Computed values

Calculations on the Ti-Pd-Pt compound TiPd3Pt4 (space group #139) with r2SCAN yield an ε′(633 nm) of -15 and an imaginary permittivity ε″ at 633 nm of 31.
With HSE06, we obtain for CaLa3VO8 (calcium lanthanum vanadium oxide) (space group #63) a theoretical band gap of 3.95 eV.